tetragonal Ir3NiSi4Y2 (space group P-4m2) was studied in r2SCAN, where its magnetic moment per atom equals 0.0 μB/atom.
Within r2SCAN+U, Fe2WO6 (space group Pnnm) is found to have a magnetic moment per atom of 0.0 μB/atom.
Within r2SCAN+U, orthorhombic Cl6Cs2RbU (space group Pmmn) is found to have a magnetic moment per atom of 0.3 μB/atom.
Within r2SCAN+U, triclinic Bi2MnO6Tl (space group P1) is found to have a magnetic moment per atom of 0.0 μB/atom.
Within r2SCAN, tetragonal Cr3VW2 (space group P4/mmm) is found to have a magnetic moment per atom of 0.1 μB/atom.
C12H12EuNaO12 (space group C2221) was studied in r2SCAN+rVV10, where its magnetic moment per atom equals 0.2 μB/atom.
Within r2SCAN, orthorhombic B2Cr3W (space group Fmm2) is found to have a magnetic moment per atom of 0.0 μB/atom.
Nb3ICl7 (space group P3m1) was studied in r2SCAN+rVV10, where its magnetic moment per atom equals 0.0 μB/atom.
monoclinic Ba4RhSb (space group C2/c) was studied in r2SCAN, where its magnetic moment per atom equals 0.1 μB/atom.
tetragonal AlSc8 (space group I4/mmm) was studied in r2SCAN, where its magnetic moment per atom equals 0.0 μB/atom.
Na3Ce3PuS8 (space group R-3m) was studied in r2SCAN+rVV10, where its magnetic moment per atom equals 0.5 μB/atom.
trigonal AgCl6PuTl (space group P-31c) was studied in r2SCAN+U, where its magnetic moment per atom equals 0.0 μB/atom.
Within r2SCAN, orthorhombic HfIrNiRh (space group Pmmm) is found to have a magnetic moment per atom of 0.1 μB/atom.
C12H14Br2CuN2 (space group P21/c) was studied in r2SCAN+rVV10, where its magnetic moment per atom equals 0.0 μB/atom.
tetragonal Ga2MnZr (space group P4/mmm) was studied in r2SCAN, where its magnetic moment per atom equals 0.0 μB/atom.
Within r2SCAN+U, monoclinic O6Sr2WY (space group P2_1/c) is found to have a magnetic moment per atom of 0.1 μB/atom.
Within r2SCAN, Mn2VGe (space group Fm-3m) is found to have a magnetic moment per atom of 1.2 μB/atom.
Within r2SCAN+U, BaYFe2O5 (space group P4/mmm) is found to have a magnetic moment per atom of 0.0 μB/atom.
Ruddlesden–Popper Fe2La2O7Sr (space group I4/mmm) was studied in r2SCAN+U, where its magnetic moment per atom equals 0.0 μB/atom.
tetragonal Ge4Hf3Y2 (space group P4_12_12) was studied in r2SCAN, where its magnetic moment per atom equals 0.0 μB/atom.
triclinic C12H12Br4CuN2 (space group P-1) was studied in r2SCAN+rVV10, where its magnetic moment per atom equals 0.0 μB/atom.
Within r2SCAN, Sr2MgRhO5 (space group Cmc21) is found to have a magnetic moment per atom of 0.1 μB/atom.
tetragonal CoIrNi2 (space group I-4m2) was studied in r2SCAN, where its magnetic moment per atom equals 1.1 μB/atom.
monoclinic CoNbRbSe3 (space group P2_1/m) was studied in r2SCAN, where its magnetic moment per atom equals 0.0 μB/atom.